Calculated properties

ordered Ta0.5Nb0.5N (Pmc2_1) / OFR2 / volume: 13 Å³ per atom
Ag4CaSb2 (R-3m) / r²SCAN+D3(BJ) / density of states within about 0.2 eV of the Fermi level: 0.137 states/eV per atom
NiRu2Al3 (P-3m1) / PET-OMat-S (machine-learned potential) / volume: 13 Å³ per atom
La4CuGa (P4/mmm) / HSE03 (remark: doubtful: it relaxed to a cell whose proportions differ from the given one's by over 8%) / volume: 31 Å³ per atom
La6AsP3Se2 (C2) / DFT-r2SCAN / mean distance from As to its 6 nearest neighbours: 3.057 Å / mean distance from P to its 6 nearest neighbours: 3.018 Å
YV2Ga2 (I4/mmm), external pressure of 15 GPa / DFT (LDA) / theoretical band gap: 0.0 eV
BaAlGaPo4 (I222) / DFT-HSE06 / formation energy: -0.8 eV per atom
KNa2PO4 (I-42m), constrained to the KNa2AsO4 lattice / DD-RSH-CAM / theoretical band gap: 8.7 eV